Simulation summary

Compound  Case  Method  net Bader charge of the reacting As atom at the saddle point [e]  net Bader charge of the reacting In atom at the saddle point [e]  net Bader charge of the reacting H atom at the saddle point [e]  net Bader charge of the reacting Cl atom at the saddle point [e]
otherwise clean InAs(110) surface  reaction Cl* + H* → HCl(g) (recombinative desorption) at two bonded surface atoms (In-Cl and As-H), 1.57 nm² cell  r2SCAN+rVV10  -0.71  0.91  0.18  -0.53